PET-OMAD-S (machine-learned potential) run on Cu2CdSnS3Se (Cm), Cm ordering, 50% unlike pairs finished: transverse sound velocity v_t of the polycrystalline aggregate = 1.873 km s⁻¹, Θ_D (elastic) = 225.6 K
PET-OMat-S (machine-learned potential) run on Li2PbGeS3Se (Cmm2), Cm order with 44% unlike pairs finished: transverse sound velocity v_t of the polycrystalline aggregate = 1.504 km s⁻¹, Θ_D (elastic) = 177.1 K
DFT-PBEsol run on ordered Mg0.4Cd0.6S0.2Se0.8 (Imm2) finished: transverse sound velocity v_t of the polycrystalline aggregate = 1.838 km s⁻¹, Θ_D (elastic) = 206.4 K
DFT-PBEsol run on Ag8Co (I4/mmm) (remark: not the ground state) finished: transverse sound velocity v_t of the polycrystalline aggregate = 1.748 km s⁻¹, Θ_D (elastic) = 232.8 K
PET-OMat-S (machine-learned potential) run on NbCo2Ag (Pm-3m) finished: transverse sound velocity v_t of the polycrystalline aggregate = 2.312 km s⁻¹, Θ_D (elastic) = 319.6 K
DFT-PBEsol run on TiCr2Pt9 (P4/mmm) finished: transverse sound velocity v_t of the polycrystalline aggregate = 2.500 km s⁻¹, Θ_D (elastic) = 340.9 K
DFT-r2SCAN run on ordered Cd0.2Mg0.8Se0.2Te0.8 (Imm2) finished: transverse sound velocity v_t of the polycrystalline aggregate = 1.865 km s⁻¹, Θ_D (elastic) = 195.2 K
DFT-r2SCAN run on ordered BeSiP1.5As0.5 (C2) finished: transverse sound velocity v_t of the polycrystalline aggregate = 5.012 km s⁻¹, Θ_D (elastic) = 637.7 K
PET-OMat-S (machine-learned potential) run on ordered CdSe0.5S0.25Te0.25 (P1), P1 ordering, 80% unlike pairs finished: transverse sound velocity v_t of the polycrystalline aggregate = 1.677 km s⁻¹, Θ_D (elastic) = 179.8 K
DFT-r2SCAN run on AlBN2 (P3m1) finished: transverse sound velocity v_t of the polycrystalline aggregate = 6.642 km s⁻¹, Θ_D (elastic) = 1090 K
DFT-PBEsol run on RbGdSeS (P2/m) finished: transverse sound velocity v_t of the polycrystalline aggregate = 2.200 km s⁻¹, Θ_D (elastic) = 237.5 K
PET-OMat-S (machine-learned potential) run on Ag2CdSnSTe3 (Cc) finished: transverse sound velocity v_t of the polycrystalline aggregate = 1.512 km s⁻¹, Θ_D (elastic) = 159.1 K